Computed values

ZrTa₂O₆ in P2₁/c, #14 | hybrid DFT (HSE06) | HSE06 Young's modulus 267 GPa | modulus of rigidity from HSE06 101 GPa | modulus of volume elasticity 243 GPa